First-principles data

| crystal | space group | case | theory | remark | net magnetization [μ_B/atom] |
|---|---|---|---|---|---|
| TiAs | P-6m2 | - | LAK | - | 0.5 |
| AuNiPtTa | I-4m2 | on the lattice of TaIrPtNi | DFT (PBEsol) | - | 0.0 |
| F6NbV | I4/mmm | - | rMS-RPBEl | - | 0.0 |
| S2Te2TiW | P-6m2 | +2% uniaxial strain along [11-20], other dimensions held | r2SCAN meta-GGA | doubtful: the cells may be in different spin or electronic states, so their differences needn't come from the stated change | 0.0 |
| CoPt7 | Fm-3m | - | DFT (PBEsol) | doubtful | 0.5 |
| VTe2 (vanadium(IV) telluride) | R3m | - | r2SCAN+rVV10+SOC | - | 0.3 |
| Ag5Fe4 | I4/mmm | - | HSE06 hybrid DFT | doubtful: it relaxed to a cell whose proportions differ from the given one's by over 8% | 1.4 |
| Ni2Ta | P6/mmm | on the lattice of MoNi2 | DFT-LDA | - | 0.0 |
| CaF6InV | P312 | -2.25% uniaxial strain along [0001], other dimensions held | r2SCAN meta-GGA | - | 0.2 |
| Fe2PdPt | P4/mmm | - | r2SCAN+rVV10 | - | 1.8 |
| MnRu2Ti | P4/mmm | - | HSE06 hybrid DFT | - | 0.9 |
| Fe2MnNZn | P4/mmm | -1% biaxial strain in the (110) plane | PBEsol+SOC | - | 1.1 |
| Eu4MgSe2Te3 | R3m | - | HISS | - | 2.8 |
| Fe2CoIr6 | P-31m | - | DFT-LDA | - | 0.6 |
| CoPt2 | Immm | - | r2SCAN meta-GGA | - | 0.9 |
| Ge2MnSe4 | R-3m | - | SOGGA | - | 0.5 |